{"compound": "ErNbC2", "space_group": "R-3m", "method": "SevenNet-0 (machine-learned potential)", "cell volume per atom [Å3/atom]": 13.3}
{"compound": "WRu3", "space_group": "P6_3/mmc", "method": "rSCAN", "cell volume per atom [Å3/atom]": 14.0}